Computed values

| Formula | System | Theory | Remark | IR intensity per cell with the field normal to the surface [km/mol] |
|---|---|---|---|---|
| (101) surface of α-cristobalite SiO2 with 4.9 Q³ silanols/nm² | band of the symmetric C-H stretch of CH3 bonded to Si (3 modes per cell) at the reacting site before the step O-SiMe3* + WF6 → O-WF5* + SiMe3F (earlier: SiMe3(NMe2) binds at O-H and loses NMe2 as HNMe2), cell covering 1.6 square nanometres | rev-vdW-DF2 | not checked against measurements | 2.5 |